First-principles data

Crystal  Space group  System  Method  Remark  Formation energy with Fermi level in mid gap [eV]
defect chalcopyrite ZnGa2Te4  I-4  interstitial Ga, in the growth that favours it most  r2SCAN+rVV10 with HSE06 band edges  -  1.99
AgZnPO4  P21/c  Zn on Ag's site, in the growth that favours it most  r2SCAN with HSE06 band edges  further charges may be stable  1.04
Sr2CaO3  P-3m1  Li on Ca's site, in the growth that favours it most  r2SCAN with HSE06 band edges  -  0.27
Ca2MgAs2  Cmc21  Se on As's site, site 4a at 0 0.18 0.75, in the growth that favours it most  r2SCAN+rVV10 with HSE06 band edges  -  0.45
Cu2AgPSe4  I-42m  point defect Cu_i, at the defect's most favorable μ limit  r2SCAN with HSE06 band edges  further charges may be stable  1.27
CuLaSe2  P2_1/c  point defect Se_i, at the defect's most favorable μ limit  r2SCAN with HSE06 band edges  further charges may be stable  1.53
Al2Ga2As2O9  Pbam  point defect Ga_As, at the defect's most favorable μ limit  r2SCAN with HSE06 band edges  further charges may be stable  1.60
SnZrS3  Pnma  point defect S_Sn, at the defect's most favorable μ limit  r2SCAN+rVV10 with HSE06 band edges  further charges may be stable  2.11
molybdenite (MoS2)  P6_3/mmc  point defect Mg_i, at the defect's most favorable μ limit  r2SCAN+rVV10 with HSE06 band edges  further charges may be stable  1.71
ScBiO3  R3c  point defect Vac_O, at the defect's most favorable μ limit  r2SCAN with HSE06 band edges  further charges may be stable  1.66
Sc2NdNa3Te6  C2/m  point defect F_Te, 8j site at (0.25, 0.18, 0.27), most favorable growth conditions for the defect  r2SCAN+rVV10 with HSE06 band edges  -  0.55
Al2CuAgTe4  I-42m  point defect Te_i, at the defect's most favorable μ limit  r2SCAN+rVV10 with HSE06 band edges  -  2.23